Calculated properties

Formula, Symmetry, Theory, Real part ε1 of the complex permittivity for 633 nm light, "Optical dielectric constant (imaginary part, 633 nm)"
monoclinic GaY4Te2Se, "P2/m, monoclinic", r²SCAN+rVV10, 2.2, 7.8
Fe2RuGe, F-43m, DFT-r2SCAN, -4.6, 39
orthorhombic Al9Ir3Mg2, "Cmcm, orthorhombic", DFT-r2SCAN, 0.44, 16
hexagonal Ni6LiSi6, "P6/mmm, hexagonal", DFT-r2SCAN, -1.5, 15
ZrTi2Al4, I4/mmm, DFT-r2SCAN, 2.9, 20
tetragonal NiMoV, "P4/nmm, tetragonal", DFT-r2SCAN, 1.3, 42
monoclinic Zr8C4O3, "C2/m, monoclinic", DFT-r2SCAN, -6.7, 19
monoclinic Ga8Cu3Y3, "C2/m, monoclinic", DFT-r2SCAN, -1.6, 26
TbNiSn, Pnma, DFT-r2SCAN, 1.8, 15
hexagonal AlZn2Ni6, "P-62m, hexagonal", DFT-r2SCAN, -7.8, 16
orthorhombic CoCa2O4, "Immm, orthorhombic", r²SCAN+U, 3.8, 5.6
orthorhombic Ga2InMg, "Cmcm, orthorhombic", DFT-r2SCAN, -21, 41
Y4AlN3, P63/mmc, DFT-r2SCAN, 1.1, 5.9
CuHTe, P-1, r²SCAN+rVV10, -0.49, 1.5
hexagonal AlZnGd, "P6_3/mmc, hexagonal", DFT-r2SCAN, 0.12, 16
orthorhombic PtRuNbTa, "Pmmm, orthorhombic", DFT-r2SCAN, 8.4, 26